First-principles data

formula & space group & case & functional & energy relative to the unstrained cell [meV/atom] & mean in-plane stress, positive in tension [GPa] \\
\hline
B3 BeS & - & -1% biaxial strain in the (110) plane & r²SCAN & 2.065 & -2.324 \\
Cd$_{2}$MgS$_{2}$Te & P3m1, trigonal & +3% biaxial strain in the (0001) plane & GGA-PBEsol & 12.17 & 2.452 \\